Calculated properties

According to ωB97M-V//ωB97X-D3(BJ), gaseous MnO (name: manganese monoxide) (remark: not checked against measurements) has a vertical electron affinity of 1.44 eV, an adiabatic electron affinity (AEA) of 1.48 eV and a vertical photodetachment energy of the anion of 1.51 eV.
At the PBEsol + transition-state theory with r2SCAN vibrations level, the Si adatom on Si-terminated fluorite CoSi2(111) (ideal surface with the energetically preferred termination) (remark: the same calculation in r2SCAN missed its lab check on pure metals' adatoms; its lowest form is Si on Co's site plus Co adatom; the vibrations may not be converged with the k-points; this ideal face wouldn't be stable in equilibrium) shows a log10 of the defect diffusion coefficient in cm²/s at 300 °C of -8.6.
At the r2SCAN level, a Si dangling bond (backed by three Si, a model of the Pb1 centre) near the interface of Si₄O₅N₂ on (001) silicon (Si side of interface 2, d = 1.1 Å) (remark: one site in one model; one charge is only metastable; the same calculation in HSE06 failed its lab check) shows an E(+1/0) − E_V, with E_V of Si of -0.15 eV and an E(0/-1) − E_V, with E_V of Si of 0.88 eV.
According to PBE0-D3(BJ)/SMD//B3LYP-D4, the aqueous cleavage of the Si-C bond of Si(OH)3-CH2Cl (a cluster model of a low-k film, as made or after a plasma) by HF (associative pathway, 3 additional explicit waters, etchant concentration 1 mol/L) (remark: this method missed its lab check; the change with temperature is unreliable) has a log10 of the pseudo-first-order Eyring rate constant per bond in s⁻¹ at 80 °C and 1 mol/L etchant of -9.9.
At the PBEsol ΔSCF on r2SCAN+rVV10 geometries level, a Cl atom (bonded to Al of the surface; one of 3 alike) of reacted PCl3 (split into P (on O) and 3 × Cl (on Al)) on bare (0001) surface of α-Al₂O₃ (areal coverage of 0.73 per square nanometer) (remark: not checked against measurements; other products may be lower) shows a Cl 2p3/2 core-electron binding energy shift (ΔCEBE) relative to Cl bound to P in an isolated PCl₃ molecule of -2.91 eV.
According to PBE0-D3(BJ)/SMD//B3LYP-D4 with no outer waters, the complex formation equilibrium C₂H₃N₃ + [Hg(H₂O)₆]²⁺ ⇌ [Hg(C₂H₃N₃)(H₂O)₅]²⁺ + H₂O in aqueous medium (ligand, in any protonation state: 1,2,4-triazole) (remark: the same calculation in ωB97M-V/SMD missed its lab check; the method's mean absolute error on like measurements is 8.8 log units) has a log10 of the complex formation constant at 25 °C of 4.0.
According to rev-vdW-DF2, the reaction Ru(cyclo[CCHCHCHCHCH])* → Ru* + cyclo[CCHCHCHCHCH]* on Ru(10-15) (remark: this method missed its lab check; no saddle, and the path may rise further) has a barrier along the proposed path, relative to the adsorbed reactant of 0.30 eV.
At the LDA on r2SCAN+rVV10 geometries level, a free-standing (101) film of 8 cation layers cut from polar orthorhombic (Pca21) Hf0.5Zr0.5O2 (polar axis c, Hf and Zr in alternate planes, in-plane lattice relaxed, with areas as cut, with 1 × (OH⁻ added on the positive face and H⁺ added on the negative face) per 37 Å² cell) (remark: not checked against measurements; rough, as the bare film leaves this phase) shows a H₂O adsorption energy per pair of charges placed on the faces, relative to the clean slab (negative if exothermic) of -0.449 eV.
At the r2SCAN+rVV10 level, Pca2₁ HfO₂ with an uncompensated oxygen-vacancy concentration of 6.25% of the O sublattice (stress-free Hf₃₂O₆₀ cell, monodomain, 1 = long axis, 3 = polarization direction with fluorite as the nonpolar reference) shows a clamped-ion piezoelectric stress constant e33 of 0.62 C m⁻², an e33 − e33^(0), with e33^(0) the clamped-ion term of -2.62 C m⁻² and an elastic constant C33 without internal-strain relaxation of 421 GPa.
At the ωB97M-V//ωB97X-D3(BJ) level, gaseous LaH2(NH2) (name: amidodihydridolanthanum) shows a H(1s) character of the hole left by vertical ionisation of 71 %, a La(5d) character of the hole left by vertical ionisation of 22 %, a weight of the vertical-ionisation hole orbital outside the span of the occupied free-atom shells of 4 % and an RMS radius of the orbital vacated by vertical ionization of 2.0 angstrom.
At the RPBE level, diffusion of the Si self-interstitial along the Σ3 (111)[1-10] symmetric tilt grain boundary in fluorite NiSi2 (remark: not checked against measurements) shows a migration barrier along [11̄0] of 0.75 eV and a migration barrier along [112̄] of 0.75 eV.
At the LAK on r2SCAN geometries level, an In atom (bonded to 5 O and 1 H; to 6 O without the defect; 2.37 Å from the defect) at an O vacancy holding two H (charge +2; as one H on metal and a hydroxyl; the missing O was bonded to 3 In and 1 Zn; nearest metals Zn at 1.8 Å, In at 2.1 Å, In at 2.4 Å, In at 2.4 Å and Ga at 3.8 Å) in a-In–Ga–Zn–O with cation ratio In:Ga:Zn = 2:1:1 (remark: such values missed their lab check, which had only other elements; a learned potential made the glass) shows an indium-115 quadrupolar coupling C_Q of 216 MHz.
At the RPBE//r2SCAN+rVV10 level, the etch step (*Si)3Si• + Cl2(g) → (*Si)3SiCl + Cl(g) (the dangling bond taking Cl from Cl2) on (111) surface of silicon with every outermost atom terminated by a single hydrogen atom (1.15 nm² supercell) (remark: r2SCAN+rVV10 missed its lab check on barriers; no saddle was found; other bonds change too; semilocal DFT tends to lower or remove radicals' barriers; the barrier from the intact adsorbed state is unknown) shows an effective barrier (largest energy rise from an earlier to a later state along the pathway, including desorption) of 1.14 eV.
According to PBE0-D3(BJ)//ωB97X-D3(BJ), the gas-phase dissociative electron attachment e⁻ + GePhCl3 → GeCl3⁻ + Ph (remark: not checked against measurements) has a minimum energy thermochemically required for the reaction at 0 K of -0.13 eV.
At the r2SCAN+rVV10 level, a free-standing (100) film of 3 cation layers cut from body-centred tetragonal (P42/mnm) ZnO (indexing cell: 5.5 × 5.5 × 3.3 Å, adsorbates: none) (remark: not checked against measurements) shows an in-plane polar displacement of cations relative to anions at the film centre (magnitude) of 0.023 angstrom and an out-of-plane polar displacement of cations relative to anions at the film centre (magnitude) of 0.000 angstrom.
At the harmonic transition-state theory on optB88-vdW//rev-vdW-DF2 level, the surface dissociation step Al(C₂H₅)Cl* + * → Al(C₂H₅)* + Cl* on Al/Rh-terminated RhAl(110) (remark: the same calculation in rev-vdW-DF2 missed its lab check on barriers) shows a log10 of the forward rate coefficient in s⁻¹ at 200 °C of 11.5, a log10 of the forward rate coefficient in s⁻¹ at 300 °C of 11.7, a log10 of the forward rate coefficient in s⁻¹ at 400 °C of 11.9 and a log10 of the site-normalized backward rate constant in s⁻¹ at unit coverages, 300 °C of 12.2.
According to LDA, m-ZrO₂ (space group P21/c) with substitutional Al at 6.25% of cation sites and F at 3.12% of anion sites (relaxed lattice parameters and positions (zero stress), one Zr₃₀Al₂O₆₂F₂ SQS, no configurational averaging) has a mean static dielectric constant at fixed strain of 19.1, a smallest eigenvalue of the static ε_r tensor at zero strain change of 15.7, an intermediate principal static dielectric constant at constant strain of 20.1 and a largest principal static relative permittivity ε^S of 21.5.
According to r2SCAN, Oᵢ-W_In in monoclinic InGaZnO₄ (indium gallium zinc oxide) (space group P2/m) (Ga and Zn ordered in rows, charge +3, C1 symmetry, local vibrational mode: the only one found about its light atoms, mainly a stretch of O-O) (remark: further local modes may be missing) has a fractional contribution of the defect's oxygen atom to the kinetic energy of the mode of 0.57 and a normalised kinetic energy distribution (KED) weight in the mode for a neighbouring O atom 1.43 Å away from the defect's O of 0.42.
According to r2SCAN on r2SCAN+rVV10 geometries, an unsupported 6-cation-layer Hf₀.₅Zr₀.₅O₂ (101) slab cleaved from the tetragonal P42/nmc phase (indexed on a 3.6 × 3.6 × 5.2 Å cell, Hf and Zr in alternate planes, bare, doped with 2 Y for Hf and 1 O vacancy per 45 Å² cell, dopants in the second cation layer) (remark: the same calculation in r2SCAN+rVV10 missed its lab check; the doped film is only metastable with the dopants in the middle) has a segregation energy ΔE_seg (zero for Y at the film centre, negative = more stable) of -0.508 eV per Y.
At the rev-vdW-DF2 level, a Rh monomer on bare GaAs(110) (remark: the same calculation in r2SCAN+rVV10 missed its lab check on barriers; it lies within the top layers, so is no ordinary adatom) shows a ΔE_hop, easy direction of 0.863 eV and a second-lowest directional hopping barrier for surface diffusion of 1.760 eV.
According to HSE06, a Si vacancy near the interface of Si3N4 on Si(001) (1.1 Å into the Si from interface 2, at a site bonded to 2 N + 2 Si) (remark: one site in one model) has a total spin moment in charge state +1 of 1 Bohr magnetons, a shortest distance between neighbouring atoms across the vacancy, N-Si, charge state +1 of 1.74 angstrom and a Hirshfeld spin moment of the Si atom carrying the most spin, charge state +1 of 0.51 Bohr magnetons.
At the r2SCAN+rVV10 level, the reaction CoCp2 → C10H9Co* + H* (by C-H scission; CoCp2 = bis(cyclopentadienyl)cobalt) on bare (111) face of copper (0.88 nm² surface unit cell) (remark: not checked against measurements) shows a reaction energy from the separated reactants to the adsorbed products, with the surface annealed of -1.13 eV.
According to rev-vdW-DF2, the band of the O-H stretch of OH bonded to Si (2 modes per cell) on a-SiO₂ with 4.1 surface OH sites per nm² (1.5 nm² supercell) (remark: such values missed their lab check in r2SCAN+rVV10; one small patch, and a learned potential made the glass) has an intensity-weighted band centre (harmonic) of 3716 cm⁻¹.
According to transition-state theory on rev-vdW-DF2//r2SCAN+rVV10, the reaction [C5H14NSi]* + HfCp(OMe)3 → OMe* + [C5H14NSi]Hf(C5H5)(OMe)2* (HfCp(OMe)3 = (cyclopentadienyl)trimethoxohafnium) at a full inhibitor layer of (dimethylamino)trimethylsilane (bound by SiMe3(NMe2) → SiC5H14N* + ½ H2; 2.0 per nm²) on bare (110) face of tungsten (surface cell area 1.48 nm², p = 10 Pa) (remark: not checked against measurements; the product can fall back, so it assumes a further step that takes 1 s; with estimated vibrations) has a log10 of the net rate per site in s⁻¹ at 150 °C, for this reaction in the absence of competing ones of -29.5, a log10 of the net rate per site in s⁻¹ at 250 °C, for this reaction in the absence of competing ones of -27.4 and a log10 of the net rate per site in s⁻¹ at 350 °C, for this reaction in the absence of competing ones of -26.1.